Hf3ZrO8 (I-42m); SevenNet-0 (machine-learned potential); average volume per atom: 11.4 Å^3/atom